First-principles data

## monoclinic Ta4Cu3AgAl4 in P2/m, monoclinic
r²SCAN results
density: 10.57 g/cm³
mean distance to the nearest neighbour: 2.597 Å
lattice constant a: 4.976 Å
lattice constant b: 5.098 Å
lattice constant c: 7.002 Å
β of the conventional cell: 90.40 °

## triclinic Sb4SeS in P-1, triclinic
rVV10 results
theoretical band gap: 0.00 eV